Simulation summary

Formula  Space group  Method  Theoretical Eg in the Hubbard-I limit (zero or 4f-level-limited) [eV]
LaEuAsSe  P4/mmm  PBEsol with Hubbard-I f levels  0.0
CeNiSi  I41md  PBEsol with Hubbard-I f levels  0.0